First-principles data

A surface Ge atom (bonded to 3 Ge, and to O of the adsorbate; 0.7 Å below the adsorbate-free surface's top heavy atom) beside intact adsorbed CF3COOH on clean Ge(100)-p(2×2) surface with asymmetric dimers (coverage 0.78 per nm²) was studied in PBEsol ΔSCF on r2SCAN+rVV10 geometries (remark: a 3p hole stands in for the 3d one), where its Ge 3d5/2 core ionization energy (relative to the vacuum level of the surface with no adsorbate, calibrated using one experimental peak) equals 34.03 eV and its E_B(Ge 3d5/2) − E_B(substrate Ge 3d5/2) equals 0.20 eV.